Calculated properties

1. Al₄MoTi [C2/m]: EAM (force field) (remark: doubtful: it relaxed to a cell whose proportions differ from the given one's by over 8%) lowest optical phonon at the zone centre (negative if imaginary) 48.33 cm⁻¹
2. AlO₆ScY₂ [R3̄]: MACE-MPA-0 (machine-learned potential) lowest optical phonon at the zone centre (negative if imaginary) 114.7 cm⁻¹
3. RbPb2AsBr2 [P-6m2]: r2SCAN+rVV10 lowest optical phonon at the zone centre (negative if imaginary) 40.35 cm⁻¹
4. Bi₂Sb₂Se₃Te₃ [C2/m]: PBEsol lowest optical phonon at the zone centre (negative if imaginary) 32.27 cm⁻¹
5. AuCdSn₂ [P3̄m1]: PBEsol lowest optical phonon at the zone centre (negative if imaginary) 56.93 cm⁻¹
6. Ag₃Ni₂ [C2/m]: EAM (force field) lowest optical phonon at the zone centre (negative if imaginary) 89.53 cm⁻¹
7. CoCuGeSi [Pmn2₁]: SevenNet-0 (machine-learned potential) lowest optical phonon at the zone centre (negative if imaginary) 82.87 cm⁻¹
8. Cd₂S₃Te₂Zn₃ [R3m]: Stillinger-Weber (force field) lowest optical phonon at the zone centre (negative if imaginary) 39.30 cm⁻¹
9. CoFe₃Ni₂ [Pmmm]: PET-OMat-S (machine-learned potential) lowest optical phonon at the zone centre (negative if imaginary) 80.14 cm⁻¹
10. AgMg [R3̄m]: EAM (force field) (remark: doubtful: it relaxed to a cell whose proportions differ from the given one's by over 8%) lowest optical phonon at the zone centre (negative if imaginary) 91.77 cm⁻¹
11. In₂PSb [R3m]: PET-OMAD-S (machine-learned potential) lowest optical phonon at the zone centre (negative if imaginary) 39.95 cm⁻¹
12. LaNiPtSi₂ [I4mm]: PET-OMat-S (machine-learned potential) lowest optical phonon at the zone centre (negative if imaginary) 100.6 cm⁻¹
13. WMo3S8 [Pm]: SevenNet-l3i5+D3(BJ) (machine-learned potential) lowest optical phonon at the zone centre (negative if imaginary) 68.46 cm⁻¹
14. S₄Se₂W₃ [Cm]: PET-MAD-S 1.6+D3(BJ) (machine-learned potential) lowest optical phonon at the zone centre (negative if imaginary) 130.5 cm⁻¹
15. CN₄Nb₅ [I4/m]: PET-OMat-S (machine-learned potential) lowest optical phonon at the zone centre (negative if imaginary) 107.6 cm⁻¹
16. O₃SiZn [C2/m]: PBE lowest optical phonon at the zone centre (negative if imaginary) 104.6 cm⁻¹, mean electronic relative permittivity 3.751
17. GeMoSi₅W₂ [Fmm2]: PET-MAD-S 1.6 (machine-learned potential) lowest optical phonon at the zone centre (negative if imaginary) 143.8 cm⁻¹
18. CuRh [P6̄m2]: PBE lowest optical phonon at the zone centre (negative if imaginary) 107.7 cm⁻¹
19. EuGdO₂ [R3m]: PBE lowest optical phonon at the zone centre (negative if imaginary) 69.92 cm⁻¹
20. S₅Se₃Sn₄ [Cm]: PET-OMat-S+D3(BJ) (machine-learned potential) lowest optical phonon at the zone centre (negative if imaginary) 67.95 cm⁻¹
21. PbSnTe₄Tl₂ [C2/m]: PET-OMAD-S (machine-learned potential) lowest optical phonon at the zone centre (negative if imaginary) 36.23 cm⁻¹
22. FeMnNi [P3m1]: MEAM (force field) lowest optical phonon at the zone centre (negative if imaginary) 94.45 cm⁻¹
23. C₂SiTa [P6₃mc]: PET-MAD-S 1.6 (machine-learned potential) lowest optical phonon at the zone centre (negative if imaginary) 71.01 cm⁻¹
24. AuCu₃Sn₄ [C2/m]: PBE lowest optical phonon at the zone centre (negative if imaginary) 47.41 cm⁻¹